Simulation summary

With HSE06-D3(BJ)//r2SCAN+rVV10, we obtain for the etch step (*O)Si(OH)3 + HF(g) → *OH + SiF(OH)3(g) (HF breaking the last Si-O back bond; once the site has reacted with 1 H2O) on geminal-silanol-terminated α-quartz SiO2(0001) (9.7 OH nm⁻²) (computational cell spanning 1.44 nm² in the surface plane) (remark: not checked against measurements) an adsorption energy before reaction (negative if bound) of -0.29 eV, a reaction energy (from the separated reactants to the separated products) of 0.43 eV, a reaction energy (from the separated reactants to the adsorbed products, before desorption) of -0.76 eV and a desorption energy of the gaseous product of 1.18 eV.
With HISS, we obtain for Si_2O≡Si dangling bond near the interface in Si(001)/SiO2/HfO2 (0.5 Å into the Si from interface 4, the lower (001) face of Si against SiO2, total charge 0, reaction: Si-H → bare Si + H in a nearby bond) (remark: one path at one site in one model; the bonds that change differ from those named; the same calculation in HSE06 missed its lab check) a forward barrier of 3.13 eV, a reverse barrier of 1.07 eV and a reaction energy (final less initial state) of 2.06 eV.